DFT results

compound & system & method & remark & internuclear distance r between the attacked boron and the leaving carbon [Å] & B–N distance (attacked atom to the molecule's N) [Å] & r(N_mol···H_transferred) [Å] & separation between the departing carbon and the hydrogen being transferred [Å] \\
\hline
amorphous SiBCN containing 8 atomic percent hydrogen (modeled as Si₂₈B₂₄N₅₄C₈H₁₀) & reaction B-C + NH3 → B-NH2 + H-C of one molecule with one B-C bond, at one 1.55 Å bond picked as typical, with the attacked B bonded to 2 N and 1 C, and the leaving C to 2 B and 2 Si at angles of 99°, 111° and 118° to the bond, with the molecule beside it, before it reacts & r2SCAN+rVV10 & the glass is a bond-switching model; other bonds change too & 1.55 & 4.52 & 1.03 & 4.83 \\